Calculated properties

* InS$_5$TbZr in Cmc2$_1$: r2SCAN+rVV10 density 4.98 g/cm³, energy above competing phases 79 meV/atom
* AgCa$_2$Ni in C2/m: DFT (r2SCAN) density 4.01 g/cm³, energy above competing phases 23 meV/atom, cohesive energy 3.11 eV/atom, states at Fermi level 0.64 per eV per atom
* Fe$_2$MoO$_6$ in Aea2: r2SCAN+U formation energy -1.7 eV/atom
* S$_6$Sb$_2$Si in P$\bar{1}$: r2SCAN+rVV10 net magnetic moment 0.0 μB/atom